The initial uptake of bis(cyclopentadienyl)ruthenium after the inhibitor 3-hexyne (100 Pa; a full layer wherever it stays) on bare TiN(100) against amorphous SiO2 terminated by 4.1 OH per nm² (p_precursor = 10 Pa) was studied in transition-state theory on rev-vdW-DF2//r²SCAN+rVV10 (no better than guessing on published processes) (remark: this method missed its lab check on sticking probabilities; first steps on ideal surfaces, not a film's selectivity; one patch of a glass that a learned potential made; the limits are for a further step that takes 1 s or no time; the slab has a lower form; this approach missed its lab check on selectivity; uptake on TiN(100) is rough), where its lower limit of the base-10 logarithm of the rate of uptake on TiN(100) relative to that on SiO2 at 150 °C equals 5.2, its lower limit of the base-10 logarithm of the rate of uptake on TiN(100) relative to that on SiO2 at 250 °C equals 3.4, its upper limit of log10 of the uptake rate on TiN(100) over that on SiO2 at 150 °C equals 10.3 and its upper limit of log10 of the uptake rate on TiN(100) over that on SiO2 at 250 °C equals 7.5.